Crystal	Space group	System	Functional	Transition level above valence band (+2/+1) [eV]	Transition level below conduction band (+2/+1) [eV]	Transition level above valence band (+1/0) [eV]	Transition level below conduction band (+1/0) [eV]	Transition level above valence band (0/-1) [eV]	Transition level below conduction band (0/-1) [eV]
BeSeO3·H2O	P212121	S on O's site, site 4a at 0.21 0.83 0.88	DD-RSH-CAM	2.08	6.82	2.31	6.59	7.02	1.87